compound, symmetry, system, functional, remark, result
Yb-Mg-Ga compound YbMgGa4, P-6m2, -, r²SCAN, -, Ga 4p orbital occupancy per atom 2.3; mean energy of the filled gallium 4p states measured from the Fermi level -3.49 eV
europium indium chloride (EuInCl3), Cmcm, Mössbauer signal from 151Eu nuclei, r2SCAN+rVV10, -, europium isomer shift referenced to EuF3 -13.3 mm/s; eQV_zz(Eu) 8.12 mm/s; main component V_zz of the EFG tensor at Eu 6.46 ×10²¹ V/m²; asymmetry parameter of the electric field gradient at Eu 0.40
La5As4Se, C2/m, -, r2SCAN+rVV10, -, main component V_zz of the EFG tensor at Se 1.08 ×10²¹ V/m²; asymmetry parameter of the electric field gradient at Se 0.48
Zr2Pd2CuAgIn2, P-4m2, -, r²SCAN, -, Zr 4d partial density of states at the Fermi level per eV per Zr atom 0.82; Pd 4d partial density of states at the Fermi level per eV per Pd atom 0.16; Cu 3d partial density of states at the Fermi level per eV per Cu atom 0.12; Ag 4d partial density of states at the Fermi level per eV per Ag atom 0.080; In 5s partial density of states at the Fermi level per eV per In atom 0.013; In 5p partial density of states at the Fermi level per eV per In atom 0.25
Sc-Ni-Ga compound Sc3Ni8Ga4, Fm-3m, -, r²SCAN, -, ħω_p 3.17 eV; root-mean-square Fermi velocity 2.68 ×10⁵ m/s; resistivity–mean free path product (ρλ) 14.5 ×10⁻¹⁶ Ω m²
(NH4)4P2O7, C2/c, -, r2SCAN+rVV10, -, first-neighbor distance r(N–H) 1.03 Å; first-neighbor distance r(P–O) 1.52 Å
magnesium platinum germanide (Mg2Pt2Ge), C2/c, -, r²SCAN, -, Pt 5d orbital occupancy per atom 9.2; mean energy of the filled platinum 5d states measured from the Fermi level -3.88 eV; Ge 4s orbital occupancy per atom 1.6; mean energy of the filled germanium 4s states measured from the Fermi level -9.17 eV; Ge 4p orbital occupancy per atom 3.3; mean energy of the filled germanium 4p states measured from the Fermi level -4.13 eV
CeCm4O10, I4/mmm, -, HSE, -, calculated band-gap energy 0.00 eV
Hf-Ti-In compound Hf4Ti2In3, C2/m, -, r²SCAN, -, Fermi-level DOS including spin-orbit effects 0.76 per eV per atom
BiCuO2, P63/mmc, -, r2SCAN shifted to the HSE06 gap, -, "calculated blueshift of the absorption onset from the bandgap 1.21 eV; direct absorption edge (α = 10 μm⁻¹) 3.35 eV; linear absorption coefficient (direct transitions, 589 nm) 0.00 per μm; limiting efficiency of a 0.5-micrometre-thick solar cell based on the direct absorption spectrum 4.0 %"
Ba2VN3, Cmce, -, r²SCAN, -, rate of change of the band gap with pressure 28.0 meV/GPa; calculated ∂E_g/∂(ln V) -2.25 eV; calculated volume deformation potential of the minimum direct band gap -2.25 eV; bulk modulus 80.3 GPa
BaSrAsBr, R3m, -, r2SCAN+rVV10, -, conduction-band effective mass 0.46 m0
Ta-Mo-Ir compound Ta6MoIr, I4/mmm, -, r²SCAN, -, Ta 5d partial density of states at the Fermi level per eV per Ta atom 0.43; Mo 4d partial density of states at the Fermi level per eV per Mo atom 0.35; Ir 5d partial density of states at the Fermi level per eV per Ir atom 0.19
rubidium europium molybdenum oxide (Rb5EuMo4O16), P2/m, -, r²SCAN, -, calculated band-gap energy 0.69 eV
Mg-Zr-Sn compound Mg14ZrSn, Amm2, -, r²SCAN, -, single-crystal elastic constant C11 83.7 GPa; single-crystal elastic constant C12 22.7 GPa; single-crystal elastic constant C13 24.8 GPa; single-crystal elastic constant C22 93.2 GPa; single-crystal elastic constant C23 29.3 GPa; single-crystal elastic constant C33 82.5 GPa
Dy-Os compound DyOs2, P63/mmc, -, r²SCAN, "metallic, and in good metals electrons carry most of the heat", B/G ratio 4.67; longitudinal sound velocity 4.17 km s⁻¹; S-wave velocity V_S 1.70 km s⁻¹; average sound velocity 1.93 km s⁻¹; Θ_D 220 K; minimum lattice thermal conductivity 0.62 W m⁻¹ K⁻¹